| formula | case | functional | remark | result |
|---|---|---|---|---|
| amorphous Si3N4 with 4.3 NH2 and 4.3 NH per nm² | reaction C3H7Cl2Si* + H* → C3H8 + Cl2Si* at a full inhibitor layer of trichloro(propyl)silane (bound by Si(nPr)Cl3 + H* → SiC3H7Cl2* + HCl; 2.6 per nm²), 1.16 nm² cell | transition-state theory on rev-vdW-DF2//r2SCAN+rVV10 | r2SCAN+rVV10 missed its lab check on layers' densities and losses; its edge-sharing tetrahedra may be unusually reactive; one patch of a glass that a learned potential made; the loss may only thin the layer; the slab has a lower form; with estimated vibrations | log10 of the net rate per site in s⁻¹, ignoring competing reactions (150 °C) -23.5; log10 of the net rate per site in s⁻¹, ignoring competing reactions (250 °C) -16.5; log10 of the net rate per site in s⁻¹, ignoring competing reactions (350 °C) -11.7; log10 of the net rate per site in s⁻¹, ignoring competing reactions (450 °C) -8.2 |
| unsupported monoclinic θ-Al₂O₃(001) film (C2/m, 6 cation layers) | 2×1 slab with HF adsorbed on both sides, 2 per 34 Å² on each, indexed to a 11.8 × 2.9 × 5.6 Å cell | one-shot HSE06 on r2SCAN+rVV10 orbitals and geometries | this method missed its lab check; sensitive to the arrangement of H; the k-mesh can miss a band edge | ionisation energy (from the bulk band edge, mean of both faces) 9.07 eV |
| low-density amorphous structure of InGaZnO₄ at 5.53 grams per cubic centimetre | In atom (bonded to 6 O; 3.78 Å from the defect) at interstitial H (charge -1; as H on metal; nearest metals Ga at 1.6 Å, In at 2.5 Å, In at 2.5 Å, Zn at 2.6 Å and Ga at 2.6 Å) | r2SCAN | such values missed their lab check, which had only other elements; a learned potential made the glass; usually not the lowest form at this charge | quadrupole coupling C_Q of ¹¹⁵In 208 MHz; field-gradient asymmetry η 0.47 |
| F-43m SiGe containing 7.3×10²⁰ cm⁻³ of N_Si defects (3.12% of Si sites) | chemically ordered alloy, periodic neutral impurities, r2SCAN lattice of the undoped host, spin-orbit coupling neglected | TASK on r2SCAN geometries | not checked against measurements | computed mean energy of the impurity band in the gap (above the valence band edge) 0.62 eV; computed bottom of the impurity band in the gap (above the valence band edge) 0.10 eV; computed top of the impurity band in the gap (above the valence band edge) 0.78 eV; filling of the impurity band in the gap 50 %; share on N of the impurity band in the gap 14 %; share on N's neighbors of the impurity band in the gap 37 % |